First-principles data

1. the gas-phase reaction Ru(cymene)(chd) → Ru(cyclo[C(CH3)CHCHC(CHCH3)CHCH])(chd) + CH3, chd: 1,3-cyclohexadiene, cymene: p-cymene: ωB97M(2)//PBE0-D3(BJ) (remark: not checked against measurements) reaction enthalpy at 298 K 338.1 kJ/mol
2. gas-phase reaction Cu(dmap)2 → Cu(CH3N(CH2)CH2CH(CH3)O) + Hdmap, Hdmap: 1-dimethylamino-2-propanol, dmap: 1-dimethylamino-2-propoxide: rev-vdW-DF2//PBE0-D3(BJ) (remark: not checked against measurements) reaction enthalpy at 298 K 177.8 kJ/mol
3. exchange reaction MoOCl₄(g) + AlH(CH₃)₂(g) → MoH(O)Cl₃(g) + Al(CH₃)₂Cl(g): r2SCAN-D4//ωB97X-D3(BJ) (remark: not checked against measurements) reaction enthalpy at 298 K -107.9 kJ/mol
4. gas-phase reaction In(NEtMe)3 + H2S → In(NEtMe)2(SH) + HNEtMe: PBE0-D3(BJ) (remark: not checked against measurements) reaction enthalpy at 298 K -89.8 kJ/mol, reaction entropy at 298 K and 1 bar 43 J/(mol K)
5. the gas-phase reaction Si2Cl6 → SiCl4 + SiCl2: r2SCAN+rVV10//PBE0-D3(BJ) (remark: not checked against measurements) reaction enthalpy at 298 K 155.6 kJ/mol
6. gas-phase reaction between CrO₂Cl₂ and CH₃OH yielding the addition product CrO(CH₃O)(OH)Cl₂: PBE0-D3(BJ)//ωB97X-D3(BJ) (remark: not checked against measurements) reaction enthalpy at 298 K 43.1 kJ/mol
7. gas-phase reaction Co(MeCp)2 + H2O → Co(MeCp)(OH) + MeCpH: ωB97M-V//PBE0-D3(BJ) (remark: not checked against measurements; unsure, as CCSD(T) disagrees; a ground state's spin is unsure) reaction enthalpy at 298 K 93.6 kJ/mol, Gibbs energy of reaction at 298 K and 1 bar 73 kJ/mol, Gibbs energy of reaction at 500 K and 1 bar 59 kJ/mol, Gibbs energy of reaction at 700 K and 1 bar 46 kJ/mol
8. gas-phase reaction SbH2Ph → SbH + C6H6: r2SCAN-D4//PBE0-D3(BJ) (remark: not checked against measurements) reaction enthalpy at 298 K 60.8 kJ/mol
9. the gas-phase insertion SiH3N(CH3)2 + SiH2 → CH3N(CH3)SiH2SiH3: CCSD(T)//ωB97X-D3(BJ) reaction enthalpy at 298 K -219.7 kJ/mol
10. gas-phase reaction Al(CH3CH(CH2)CH3)2(hfac) → Al(CH3CH(CH2)CH3)(hfac)(CH3) + CH3CHCH2, hfac: hexafluoroacetylacetonate: r2SCAN+rVV10//PBE0-D3(BJ) (remark: not checked against measurements) reaction enthalpy at 298 K 80.5 kJ/mol
11. gas-phase reaction AsH2Ph → AsH + C6H6: r2SCAN-D4//PBE0-D3(BJ) (remark: not checked against measurements) reaction enthalpy at 298 K 123.4 kJ/mol
12. gas-phase reaction NbF5 + SiH4 → NbHF4 + SiH3F: r2SCAN-D4//PBE0-D3(BJ) (remark: not checked against measurements) reaction enthalpy at 298 K 54.5 kJ/mol
13. the gas-phase reaction CH3C(CH2)NCH2 → CH3CCH + CH2NH: rev-vdW-DF2//PBE0-D3(BJ) (remark: not checked against measurements) reaction enthalpy at 298 K 156.5 kJ/mol
14. the gas-phase reaction Al(CH3CH(CH2)CH3)2(EtCp) → AlH(CH3CH(CH2)CH3)(EtCp) + CH3C(CH2)CH3: ωB97M-V//PBE0-D3(BJ) (remark: this method missed its lab check) reaction enthalpy at 298 K 103.6 kJ/mol
15. gas-phase reaction Zn(NEt2)2 + NH3 → Zn(NH2)(NEt2) + HNEt2: r2SCAN-D4//PBE0-D3(BJ) (remark: not checked against measurements) reaction enthalpy at 298 K 6.0 kJ/mol
16. the gas-phase reaction CH3CH(OH)CH2NCH2 → CH3CHOH + CH2NCH2: CCSD(T)//PBE0-D3(BJ) (remark: not checked against measurements) reaction enthalpy at 298 K 319.1 kJ/mol
17. gas-phase reaction SiH3F → SiHF + H2: ωB97M(2)//PBE0-D3(BJ) (remark: not checked against measurements) reaction enthalpy at 298 K 201.6 kJ/mol
18. gas-phase reaction WHCl5 → WCl4 + HCl: ωB97M-V//PBE0-D3(BJ) (remark: not checked against measurements) reaction enthalpy at 298 K -46.9 kJ/mol, Gibbs energy of reaction at 298 K and 1 bar -91 kJ/mol, Gibbs energy of reaction at 500 K and 1 bar -120 kJ/mol, Gibbs energy of reaction at 700 K and 1 bar -148 kJ/mol
19. the gas-phase reaction Cd(NMe2)2 → CdH(NMe2) + MeN=CH2: CCSD(T)//PBE0-D3(BJ) (remark: not checked against measurements) reaction enthalpy at 298 K 60.6 kJ/mol
20. gas-phase reaction Al(C2H5)F2 → AlHF2 + C2H4: optB88-vdW//PBE0-D3(BJ) (remark: the same calculation in ωB97M-V missed its lab check) reaction enthalpy at 298 K 115.6 kJ/mol
21. gas-phase reaction Sn(NMe2)4 + H2O → Sn(NMe2)3(OH) + HNMe2: PBE0-D3(BJ) (remark: not checked against measurements) reaction enthalpy at 298 K -23.0 kJ/mol, reaction entropy at 298 K and 1 bar 51 J/(mol K)
22. gas-phase reaction Ni(dmap)2 + H2 → NiH(dmap) + Hdmap, dmap: 1-dimethylamino-2-propoxo: CCSD(T)//PBE0-D3(BJ) (remark: not checked against measurements; a ground state's spin is unsure) reaction enthalpy at 298 K 197.6 kJ/mol
23. gas-phase reaction Nb(NEt2)5 + H2O → Nb(NEt2)4(OH) + HNEt2: ωB97M-V//PBE0-D3(BJ) (remark: not checked against measurements) reaction enthalpy at 298 K -60.0 kJ/mol, Gibbs energy of reaction at 298 K and 1 bar -79 kJ/mol, Gibbs energy of reaction at 500 K and 1 bar -92 kJ/mol, Gibbs energy of reaction at 700 K and 1 bar -104 kJ/mol
24. the gas-phase silylation MoO2Br2 + SiHCl3 → MoO2(SiCl3)Br + HBr: ωB97M-V//ωB97X-D3(BJ) (remark: not checked against measurements; a species has a lower, rearranged form) reaction enthalpy at 298 K 116.3 kJ/mol, Gibbs energy of reaction at 100 °C and 1 bar 120.5 kJ/mol, Gibbs energy of reaction at 200 °C and 1 bar 122.7 kJ/mol, Gibbs energy of reaction at 300 °C and 1 bar 124.9 kJ/mol, Gibbs energy of reaction at 400 °C and 1 bar 127.3 kJ/mol
25. gas-phase reaction InMe2(OiPr) + NH3 → InMe(NH2)(OiPr) + CH4: ωB97M-V//PBE0-D3(BJ) (remark: not checked against measurements) reaction enthalpy at 298 K -30.1 kJ/mol, Gibbs energy of reaction at 298 K and 1 bar -26 kJ/mol, Gibbs energy of reaction at 500 K and 1 bar -24 kJ/mol, Gibbs energy of reaction at 700 K and 1 bar -22 kJ/mol
26. the gas-phase insertion MoOCl3 + SiCl2 → MoO(SiCl3)Cl2: PW6B95-D3(BJ)//ωB97X-D3(BJ) (remark: the same calculation in ωB97M-V missed its lab check on transition metals' reaction enthalpies) reaction enthalpy at 298 K -170.4 kJ/mol
27. gas-phase reaction MoCl5 + Si(O)(OSiH3)2 → Mo(OSiCl(OSiH3)2)Cl4, second reactant: a molecular model of a silanone, which is an Si=O; surface modeled: silica: ωB97M-V//ωB97X-D3(BJ) (remark: not checked against measurements) reaction enthalpy at 298 K -329.4 kJ/mol, Gibbs energy of reaction at 100 °C and 1 bar -254.8 kJ/mol, Gibbs energy of reaction at 200 °C and 1 bar -234.6 kJ/mol, Gibbs energy of reaction at 300 °C and 1 bar -214.6 kJ/mol, Gibbs energy of reaction at 400 °C and 1 bar -194.8 kJ/mol
28. the gas-phase reaction CH3NH2 → CH3 + NH2: ωB97M-V//PBE0-D3(BJ) reaction enthalpy at 298 K 355.5 kJ/mol
29. gas-phase reaction VCp2 + HF → VCpF + CpH: r2SCAN-D4//PBE0-D3(BJ) (remark: not checked against measurements) reaction enthalpy at 298 K 69.4 kJ/mol
30. gas-phase reaction GaCl2(NEt2) → GaCl2(NHEt) + C2H4: ωB97M(2)//PBE0-D3(BJ) (remark: not checked against measurements) reaction enthalpy at 298 K 79.1 kJ/mol
31. gas-phase reaction GaMe2Cl + H2O → GaMeCl(OH) + CH4: CCSD(T)//PBE0-D3(BJ) (remark: not checked against measurements) reaction enthalpy at 298 K -70.6 kJ/mol
32. the gas-phase reaction Al(iPr-amd)(C2H5)2 → Al(CH3CH(CH3)NC(CH2)NCH(CH3)CH3)(C2H5) + C2H6, iPr-amd: N,N'-diisopropylacetamidinate: ωB97M(2)//PBE0-D3(BJ) (remark: not checked against measurements) reaction enthalpy at 298 K 136.4 kJ/mol